Calculated properties

- cubic BAs (F-43m), Cl on As's site, neutral, 2 unpaired electrons, 1e20 defects/cm³: PBEsol (partly with r2SCAN force constants) + T-matrix and Boltzmann transport (remark: the same calculation in r2SCAN missed its lab check; leaves out scattering by the defect's spin or reorientation; from a small supercell, whose images affect the defect strongly) mean inverse phonon lifetime at 1.5 THz from the defect mass difference alone 0.066 ns⁻¹, mean inverse phonon lifetime at 2 THz from the defect mass difference alone 0.21 ns⁻¹, mean inverse phonon lifetime at 3 THz from the defect mass difference alone 1.2 ns⁻¹, mean inverse phonon lifetime at 4 THz from the defect mass difference alone 5.2 ns⁻¹, mean inverse phonon lifetime at 6 THz from the defect mass difference alone 36 ns⁻¹, mean inverse phonon lifetime at 8 THz from the defect mass difference alone 42 ns⁻¹
- HCl on unpassivated In0.5Ga0.5As(110), coverage 0.69 per nm², reacted: split into Cl (on In) and H (on As), 1 Cl-H bond opened: HSE06-D3//r2SCAN+rVV10 (remark: the same calculation in r2SCAN+rVV10 missed its lab check; the alloy is an ordered stand-in; other products may be lower) reactive adsorption energy relative to the gas-phase molecule (negative = exothermic) -1.16 eV
- amorphous Al2O3 sandwiched between TaN(001) electrodes with 4.8 additional O atoms/nm², added Al atom (bonded to 1 O at 1.76 Å and 3 N at 1.83 to 2.00 Å; 0.3 Å outside the electrode's outer plane) at Al on Ta's site (0.3 Å outside the electrode's outer plane) in a stack: LAK ΔSCF on r2SCAN geometries (remark: atoms' shifts narrowly missed their lab check; one small model of the interface; the stack has a lower, rebuilt form; the shift's zero is unsure by a few tenths of an eV; the frozen core made Al's shifts 12% off in test molecules) Al 2p core-level shift relative to the mean binding energy 3 to 5.5 Å from the metal in defect-free amorphous Al2O3 -1.03 eV
- beta-silicon nitride (P6_3/m, hexagonal), S_N center, on the N site with 3 Si neighbours at a mean 1.74 Å, net spin 0 μB at charge -1 and 1 μB at charge -2, in a metastable form at charge -1: r2SCAN (remark: it has rearranged away from the named sites; one charge is never the lowest (negative U); this method missed its lab check) double acceptor level (-/2-) above E_v 3.62 eV, double acceptor level (-/2-) below E_c 1.37 eV
- the gas-phase reaction PtBr2 → PtBr + Br: a collision-limit estimate on ωB97M(2)//PBE0-D3(BJ) (remark: not checked against measurements; spin-orbit coupling is treated only roughly; the program warned about an electronic state) common logarithm of an upper bound on the high-pressure-limit rate constant in s⁻¹ at 200 °C -14.9, common logarithm of an upper bound on the high-pressure-limit rate constant in s⁻¹ at 300 °C -9.3, common logarithm of an upper bound on the high-pressure-limit rate constant in s⁻¹ at 400 °C -5.4
- bare Cu(111), reaction thiophene → C4H4S* (with its ring open), 0.88 nm² cell, gas at 10 Pa: transition-state theory on r2SCAN+rVV10 (remark: this method missed its lab check on sticking probabilities) Arrhenius E_a of the reaction from the adsorbed state at 250 °C 0.51 eV, base-10 logarithm of the Arrhenius A factor for reaction from the adsorbed precursor state in s⁻¹ at 250 °C 11.6, log10[k(250 °C)/s⁻¹] for the adsorbed precursor state reacting 6.7, log10 k_r (reverse reaction, k_r in s⁻¹) at 250 °C 7.0, log10 of the gross forward rate per site in s⁻¹ at 250 °C, not corrected for the reverse reaction 2.4
- aqueous SiF3-OB(OH)2, before any attack on the bond shown by the dash: B3LYP-D4/C-PCM Si-O bond distance (bond to the leaving group) 1.591 Å
- amorphous In-Ga-Zn oxide (In:Ga:Zn = 1:1:2), Ga atom (neighbours O at 1.80, 1.82 and 1.86 Å; H at 1.68 Å; nearest metal Zn at 2.88 Å; 1.68 Å from the defect) at an O vacancy holding one H (charge +1; as H on metal; the missing O was bonded to 1 In, 1 Ga and 2 Zn; nearest metals Zn at 1.9 Å, Ga at 1.9 Å, In at 2.2 Å, Zn at 2.4 Å and In at 3.4 Å): HSE06 ΔSCF on r2SCAN geometries (remark: not checked against measurements; a learned potential made the glass; without the cell's charged background, about 0.2 eV higher per unit of positive charge) ΔE_B(Ga 2p) with respect to the pristine-film Ga average 0.02 eV
- one Rh atom on free-standing monolayer 1T-PtSe2 with one Se vacancy in the upper face, where it lands from below: r2SCAN+rVV10 (remark: this method missed its lab check) Δz from the sheet mid-plane (positive upward) -2.47 Å
- the gas-phase reaction Al(N(CH3)2)2(acac) → Al(CH3C(O)CHC(CH2)O)(N(CH3)2) + HN(CH3)2, acac: acetylacetonate: transition-state theory on r2SCAN-D4//PBE0-D3(BJ) with Lindemann falloff (remark: the same calculation in ωB97M-V missed its lab check on main-group rates; the saddle lies below the separated products) log₁₀ of the unimolecular rate constant k_uni (s⁻¹) at 300 °C in 100 Pa of N2 1.3
- free-standing (001) slab of polar orthorhombic (Pca21) ZrO2 with 6 cation layers, polar axis c, 1×2 cell, with 3 × (F⁻ added on the positive face and O replaced by F on the negative face) per 53 Å² cell: one-shot HSE06 on r2SCAN+rVV10 orbitals and geometries (remark: not checked against measurements; includes the effect of the field from its faces' net charge; rough, as the bare film leaves this phase) reaction energy per pair of surface charges added to the bare film, consuming HF and releasing H2O (negative = favorable) -2.390 eV
- interstitial hydrogen close to the interface of m-HfO2(001) with amorphous SiO2, 0.6 Å into the monoclinic HfO2 from interface 2, bonded to 1 O at charge +2, bonded to 1 Hf + 1 Si at charge -1, Fermi level at the VBM of monoclinic HfO2, against H2 molecules: HSE06 (remark: one site in one model; its depth differs with its charge; not checked against measurements) defect formation energy in charge state +1 -2.96 eV, defect formation energy in charge state -1 5.43 eV
- the gas-phase dissociative electron attachment e⁻ + IrO2H → Ir(O)H⁻ + O: r2SCAN-D4//ωB97X-D3(BJ) (remark: not checked against measurements) minimum energy thermochemically required for the reaction at 0 K 4.15 eV
- an isolated pair of neutral V and Zn atoms, lowest electronic state found, relative to the separate atoms: scalar-relativistic PBE0 (remark: not checked against measurements) interatomic potential energy U(r) at r = 0.25 Å 7521.1 eV, interatomic potential energy U(r) at r = 0.3 Å 4858.5 eV, interatomic potential energy U(r) at r = 0.35 Å 3317.2 eV, interatomic potential energy U(r) at r = 0.4 Å 2365.8 eV, interatomic potential energy U(r) at r = 0.45 Å 1659.7 eV, interatomic potential energy U(r) at r = 0.5 Å 1166.1 eV
- m-phase ZrO2 (P21/c) with a titanium content of 6.25% of all cations, clamped to the polar phase's (111) plane at -1% biaxial strain, in its own lowest orientation, one quasi-random Zr30Ti2O64 cell: r2SCAN+rVV10 (remark: not checked against measurements; the monoclinic phase is strongly distorted) tr(ε^S)/3 (static, relative) 24.8, clamped out-of-plane static permittivity, long axis ≈55° and twofold axis ≈55° from the film normal, normal within its acute angle 22.3, mean electronic dielectric constant 4.95, smallest principal static relative permittivity, strain-clamped 17.3, intermediate principal value of the clamped static dielectric tensor 24.5, largest eigenvalue of the static dielectric tensor at fixed strain 32.6
- single gas-phase pair of neutral Ne and Sc atoms, lowest electronic state found, relative to the separate atoms: scalar-relativistic LDA (remark: not checked against measurements) interatomic potential energy U(r) at r = 0.4 Å 959.0 eV, interatomic potential energy U(r) at r = 0.45 Å 705.5 eV, interatomic potential energy U(r) at r = 0.5 Å 514.1 eV, interatomic potential energy U(r) at r = 0.6 Å 280.7 eV, interatomic potential energy U(r) at r = 0.7 Å 163.7 eV, interatomic potential energy U(r) at r = 0.8 Å 102.3 eV
- model 4 of SiO2 on polar 4H-SiC surfaces, C atom (bonded to 3 Si at 1.88 Å; 0.0 Å from the defect's centre; 0.4 Å into the amorphous SiO2 from the interface at the Si face (0001) of 4H-SiC) at a C dangling bond (backed by three Si, a C adatom on the hollow site) (charge -1; 0.4 Å into the amorphous SiO2 from the interface at the Si face (0001) of 4H-SiC) in a stack: PBEsol ΔSCF on HSE06 geometries (remark: atoms' shifts narrowly missed their lab check; one small model of the interface; includes this model's interface dipole) ΔE_B(C 1s) relative to the mean E_B inside the 4H-SiC without the defect -1.74 eV, C 1s initial-state shift with respect to the average binding energy in the interior of the 4H-SiC without the defect -1.23 eV, total minus initial-state C 1s core-level shift, both referenced to the mean line inside defect-free 4H-SiC -0.51 eV
- the gas-phase ion-pair formation e⁻ + TiCpCl3 → TiCpCl2⁺ + Cl⁻ + e⁻: B2GP-PLYP-D3(BJ)//ωB97X-D3(BJ) (remark: not checked against measurements) minimum energy thermochemically required for the reaction at 0 K 7.82 eV
- loss of one H atom from adsorbed CH3NH to the surface, forming CH3N* and H*, on Si-terminated WSi2(112) in the tetragonal phase: RPBE//rev-vdW-DF2 (remark: the surface itself rearranges) forward barrier E_a,fwd, referenced to the adsorbed reactant 1.91 eV
- SnO2 (P42/mnm) with Ta on 4.17% of the Sn sites (1.1×10²¹ cm⁻³), periodic array of neutral dopants, at the undoped r2SCAN lattice, site symmetry mmm: r2SCAN (remark: not checked against measurements) average bond length around Ta 1.997 Å, smallest interatomic separation between Ta and its nearest neighbors (NN) 1.993 Å, maximum Ta–ligand bond length 2.004 Å, Ta displacement from the substitutional site 0.00 Å, avg. NN bond length of the replaced host atom (undoped) 2.064 Å
- amorphous InGaZnO4 cooled from the melt at 270 K/ps, O atom (bonded to 1 Ga and 2 Zn; 2.79 Å from the defect) at an O vacancy holding one H (charge +1; as H on metal; the missing O was bonded to 1 In, 1 Ga and 2 Zn; nearest metals Ga at 1.9 Å, In at 2.2 Å, Zn at 2.3 Å, Zn at 2.5 Å and Zn at 3.6 Å): r2SCAN (remark: not checked against measurements; a learned potential made the glass; includes a lasting rearrangement of the glass; without the cell's charged background, about 0.2 eV higher per unit of positive charge; with the core hole its sign may differ) O 1s BE shift (initial state only) vs. mean O BE of the defect-free film -0.33 eV, initial-state O 1s core-level binding energy shift relative to the same atom in the defect-free structure 0.20 eV
- a-SiO2 (4.1 OH/nm²), reaction O-H* + MoOCl4 → O-MoOCl3* + HCl at a full inhibitor layer of bis(dimethylamino)dimethylsilane (bound by SiMe2(NMe2)2 + H* → SiC4H12N* + C2H7N; 2.1 per nm²), 1.45 nm² cell, gas at 10 Pa: transition-state theory on rev-vdW-DF2//r2SCAN+rVV10 (remark: not checked against measurements; one patch of a glass that a learned potential made; the adsorbed precursor is ionized, so this holds only at about one per cell; the slab has a lower form; with estimated vibrations) Arrhenius E_a of the reaction from the adsorbed state at 400 °C 1.23 eV, log10[k(400 °C)/s⁻¹] for the adsorbed precursor state reacting 2.6
- amorphous In-Ga-Zn-O (In:Ga:Zn = 2:1:1), In atom (bonded to 5 O; 2.76 Å from the defect) at an O vacancy holding two H (charge +2; as one H on metal and a hydroxyl; the missing O was bonded to 3 In; nearest metals In at 1.9 Å, In at 2.1 Å, In at 2.3 Å, In at 3.1 Å and Ga at 3.3 Å): r2SCAN (remark: not checked against measurements; a learned potential made the glass; without the cell's charged background, about 0.2 eV higher per unit of positive charge; with the core hole its sign may differ) In 1s BE shift (initial state only) vs. mean In BE of the defect-free film 0.04 eV, initial-state In 1s core-level binding energy shift relative to the same atom in the defect-free structure 0.30 eV
- a-Al2O3 (7.2 OH/nm²), reaction ethanedithiol → C2H5S2* + H* (by S-H scission; ethanedithiol = 1,2-ethanedithiol), 1.11 nm² cell: optB88-vdW//r2SCAN+rVV10 (remark: r2SCAN+rVV10 missed its lab check on barriers; one patch of a glass that a learned potential made; the slab has a lower form) activation energy from the adsorbed state 0.72 eV, apparent activation energy relative to the separated reactants -0.39 eV